Calculated properties

Calculations on HfZr3O8 (Amm2) (+0.5% biaxial strain in the (010) plane) with DFT (PBEsol) yield a mean electron effective mass of 0.80 m_e. With HSE06@PBE, we obtain for GeSnO4 (Cmmm) (uniaxial strain ∥ [010]: +1.5%) a computed band gap of 2.68 eV. With DFT (r2SCAN), we obtain for Rh5B4 (P63/mmc) (-1.5% uniaxial strain along [11-20], other dimensions held) a mean distance to the nearest neighbour of 2.109 Å, a shortest distance from Rh to its first shell of neighbours of 2.057 Å and a longest distance from Rh to its first shell of neighbours of 2.295 Å. Calculations on CsCl-type AuLu (+2% biaxial strain parallel to (001)) with DFT (PBEsol) (remark: doubtful: the k-mesh, or the interpolation on it, may be too coarse) yield a density of states within about 0.2 eV of the Fermi level of 0.494 states/eV per atom. With DFT (PBE), we obtain for Ba3Ti2SnO9 (Cmmm) (+1% biaxial strain in the (001) plane) a volume of 13.8 Å³/atom. Calculations on Ga5P2AsSb2 (Cm) (uniaxial strain ∥ [001]: -4.5%) with DFT (PBEsol) yield a lattice constant a of 13.43 Å, a lattice constant b of 4.109 Å, a lattice constant c of 9.494 Å, a density of 5.246 g/cm³, a mean distance to the nearest neighbour of 2.403 Å and a shortest distance from Ga to its first shell of neighbours of 2.319 Å. Calculations on Pt3SnSSe7 (P3m1) (+0.8% biaxial strain parallel to (0001)) with PBE+D3(BJ) yield a density of states within about 0.4 eV of the Fermi level of 0.218 states/eV per atom, an energy relative to the unstrained cell of 1.373 meV/atom and a mean in-plane stress, positive in tension of 1.285 GPa. Calculations on WSiC2 (P3m1) with SevenNet-0 (machine-learned potential) yield a volume of 11.5 Å³/atom.